Computed values

* Rh(211) with adsorbed Rh(CH2CHCH2)(CO)2: detailed balance with unit sticking on rev-vdW-DF2 (remark: this method missed its lab check on binding energies) log10 of the desorption rate constant in s⁻¹ (200 °C) -27.2, log10 of the desorption rate constant in s⁻¹ (300 °C) -19.3, log10 of the desorption rate constant in s⁻¹ (400 °C) -13.7
* CH2NH/Al3Ti(110) (Al-terminated): detailed balance with unit sticking on optB88-vdW//rev-vdW-DF2 (remark: the same calculation in rev-vdW-DF2 missed its lab check on binding energies) log10 of the desorption rate constant in s⁻¹ (200 °C) 1.0, log10 of the desorption rate constant in s⁻¹ (300 °C) 3.9, log10 of the desorption rate constant in s⁻¹ (400 °C) 5.9
* MoO2I/Mo3Si(110) (Si-terminated): detailed balance with unit sticking on RPBE//rev-vdW-DF2 (remark: the same calculation in rev-vdW-DF2 missed its lab check on binding energies) log10 of the desorption rate constant in s⁻¹ (200 °C) -13.0, log10 of the desorption rate constant in s⁻¹ (300 °C) -7.4, log10 of the desorption rate constant in s⁻¹ (400 °C) -3.5
* Ru(10-15) with adsorbed NO: detailed balance with unit sticking on RPBE//rev-vdW-DF2 (remark: the same calculation in rev-vdW-DF2 missed its lab check on binding energies) log10 of the desorption rate constant in s⁻¹ (200 °C) -6.4, log10 of the desorption rate constant in s⁻¹ (300 °C) -2.3, log10 of the desorption rate constant in s⁻¹ (400 °C) 0.5
* surface-bound Al(N(CH3)2)2(acac) on NiAl(110) terminated by both aluminum and nickel atoms, acac: acetylacetonate: detailed balance with unit sticking on optB88-vdW//rev-vdW-DF2 (remark: the same calculation in rev-vdW-DF2 missed its lab check on binding energies) log10 of the desorption rate constant in s⁻¹ (200 °C) -2.3, log10 of the desorption rate constant in s⁻¹ (300 °C) 1.6, log10 of the desorption rate constant in s⁻¹ (400 °C) 4.4
* Mo(110) with adsorbed SiCl2: detailed balance with unit sticking on rev-vdW-DF2 (remark: this method missed its lab check on binding energies) log10 of the desorption rate constant in s⁻¹ (200 °C) -15.0, log10 of the desorption rate constant in s⁻¹ (300 °C) -9.5, log10 of the desorption rate constant in s⁻¹ (400 °C) -5.6
* CH3CCC(CH3)O adsorbed on the Al/Rh-terminated RhAl(110) surface: detailed balance with unit sticking on rev-vdW-DF2 (remark: this method missed its lab check on binding energies) log10 of the desorption rate constant in s⁻¹ (200 °C) -9.7, log10 of the desorption rate constant in s⁻¹ (300 °C) -4.6, log10 of the desorption rate constant in s⁻¹ (400 °C) -1.1
* CpH adsorbed on Si-terminated IrSi(011) (axes b < a < c): detailed balance with unit sticking on r2SCAN+rVV10//rev-vdW-DF2 (remark: the same calculation in rev-vdW-DF2 missed its lab check on binding energies) log10 of the desorption rate constant in s⁻¹ (200 °C) -4.9, log10 of the desorption rate constant in s⁻¹ (300 °C) -0.8, log10 of the desorption rate constant in s⁻¹ (400 °C) 2.0
* SiCl3CH3 adsorption on Ru/Si-terminated CsCl-type RuSi(110): detailed balance with unit sticking on rev-vdW-DF2 (remark: this method missed its lab check on binding energies) log10 of the desorption rate constant in s⁻¹ (200 °C) 11.7, log10 of the desorption rate constant in s⁻¹ (300 °C) 12.4, log10 of the desorption rate constant in s⁻¹ (400 °C) 12.8
* Cu(111) with adsorbed SiI(CH3)3: detailed balance with unit sticking on r2SCAN+rVV10//rev-vdW-DF2 (remark: the same calculation in rev-vdW-DF2 missed its lab check on binding energies) log10 of the desorption rate constant in s⁻¹ (200 °C) 7.7, log10 of the desorption rate constant in s⁻¹ (300 °C) 9.1, log10 of the desorption rate constant in s⁻¹ (400 °C) 10.0
* CH3CH(CH3)CH(CH3)CH3 adsorbed on Al-terminated RuAl(100): detailed balance with unit sticking on optB88-vdW//rev-vdW-DF2 (remark: the same calculation in rev-vdW-DF2 missed its lab check on binding energies) log10 of the desorption rate constant in s⁻¹ (200 °C) 9.7, log10 of the desorption rate constant in s⁻¹ (300 °C) 10.7, log10 of the desorption rate constant in s⁻¹ (400 °C) 11.4
* SiBr3N(CH3)2* on Si-terminated TiSi(210) (cell axes b < c < a): detailed balance with unit sticking on r2SCAN+rVV10//rev-vdW-DF2 (remark: the same calculation in rev-vdW-DF2 missed its lab check on binding energies) log10 of the desorption rate constant in s⁻¹ (200 °C) 7.4, log10 of the desorption rate constant in s⁻¹ (300 °C) 9.2, log10 of the desorption rate constant in s⁻¹ (400 °C) 10.4
* Si-terminated (10-11) slab of hexagonal MoSi2 with adsorbed cyclic CH2CH2CH2CHCH: detailed balance with unit sticking on rev-vdW-DF2 (remark: this method missed its lab check on binding energies) log10 of the desorption rate constant in s⁻¹ (200 °C) 3.2, log10 of the desorption rate constant in s⁻¹ (300 °C) 5.8, log10 of the desorption rate constant in s⁻¹ (400 °C) 7.6
* N2* on Si-terminated t-WSi2(112): detailed balance with unit sticking on r2SCAN+rVV10//rev-vdW-DF2 (remark: the same calculation in rev-vdW-DF2 missed its lab check on binding energies) log10 of the desorption rate constant in s⁻¹ (200 °C) 12.1, log10 of the desorption rate constant in s⁻¹ (300 °C) 12.1, log10 of the desorption rate constant in s⁻¹ (400 °C) 12.2
* Co(iPr-dad)2 adsorbed on Al/Co-terminated CoAl(110), iPr-dad: 1,4-diisopropyl-1,4-diazabutadiene: detailed balance with unit sticking on optB88-vdW//rev-vdW-DF2 (remark: the same calculation in rev-vdW-DF2 missed its lab check on binding energies) log10 of the desorption rate constant in s⁻¹ (200 °C) 0.8, log10 of the desorption rate constant in s⁻¹ (300 °C) 4.7, log10 of the desorption rate constant in s⁻¹ (400 °C) 7.4
* adsorbed CH3NH2 on Si–Ti-terminated C54-TiSi2(131) (lattice constants ordered a < b < c): detailed balance with unit sticking on rev-vdW-DF2 (remark: this method missed its lab check on binding energies) log10 of the desorption rate constant in s⁻¹ (200 °C) -0.2, log10 of the desorption rate constant in s⁻¹ (300 °C) 2.6, log10 of the desorption rate constant in s⁻¹ (400 °C) 4.6
* Zn adatom on W(110): detailed balance with unit sticking on r2SCAN+rVV10//rev-vdW-DF2 (remark: the same calculation in rev-vdW-DF2 missed its lab check on binding energies) log10 of the desorption rate constant in s⁻¹ (200 °C) -7.0, log10 of the desorption rate constant in s⁻¹ (300 °C) -3.4, log10 of the desorption rate constant in s⁻¹ (400 °C) -0.9
* SiCl3OC(CH3)(CHC(CH3)(O)) on the Co/Si termination of CoSi2(110): detailed balance with unit sticking on rev-vdW-DF2 (remark: this method missed its lab check on binding energies; a lower, chelated state may have been missed) log10 of the desorption rate constant in s⁻¹ (200 °C) 0.8, log10 of the desorption rate constant in s⁻¹ (300 °C) 4.1, log10 of the desorption rate constant in s⁻¹ (400 °C) 6.4
* CH3CHCH2 adsorbed on Ni(111): detailed balance with unit sticking on rev-vdW-DF2 (remark: this method missed its lab check on binding energies) log10 of the desorption rate constant in s⁻¹ (200 °C) 5.8, log10 of the desorption rate constant in s⁻¹ (300 °C) 7.8, log10 of the desorption rate constant in s⁻¹ (400 °C) 9.1
* HCHO/Al3Ta(110) (Al-terminated): detailed balance with unit sticking on rev-vdW-DF2 (remark: this method missed its lab check on binding energies) log10 of the desorption rate constant in s⁻¹ (200 °C) 1.0, log10 of the desorption rate constant in s⁻¹ (300 °C) 3.8, log10 of the desorption rate constant in s⁻¹ (400 °C) 5.8
* Co(0001) with adsorbed SiCl4: detailed balance with unit sticking on optB88-vdW//rev-vdW-DF2 (remark: the same calculation in rev-vdW-DF2 missed its lab check on binding energies) log10 of the desorption rate constant in s⁻¹ (200 °C) 10.4, log10 of the desorption rate constant in s⁻¹ (300 °C) 11.2, log10 of the desorption rate constant in s⁻¹ (400 °C) 11.7
* adsorbed cyclo[C(CH3)(SiH3)CHCHCHCH] on the Si-terminated PtSi(011) surface (axes b < a < c): detailed balance with unit sticking on r2SCAN+rVV10//rev-vdW-DF2 (remark: the same calculation in rev-vdW-DF2 missed its lab check on binding energies) log10 of the desorption rate constant in s⁻¹ (200 °C) -4.1, log10 of the desorption rate constant in s⁻¹ (300 °C) -0.2, log10 of the desorption rate constant in s⁻¹ (400 °C) 2.6
* CH3N(CH3)CH2CH2NCH2 adsorbed on the Ni/Si-terminated NiSi(111) surface: detailed balance with unit sticking on rev-vdW-DF2 (remark: this method missed its lab check on binding energies) log10 of the desorption rate constant in s⁻¹ (200 °C) -8.1, log10 of the desorption rate constant in s⁻¹ (300 °C) -3.2, log10 of the desorption rate constant in s⁻¹ (400 °C) 0.3
* cyclo[CH2CH2CH2CH2CH2CH2] adsorbed on Ir(211): detailed balance with unit sticking on rev-vdW-DF2 (remark: this method missed its lab check on binding energies) log10 of the desorption rate constant in s⁻¹ (200 °C) 6.4, log10 of the desorption rate constant in s⁻¹ (300 °C) 8.0, log10 of the desorption rate constant in s⁻¹ (400 °C) 9.0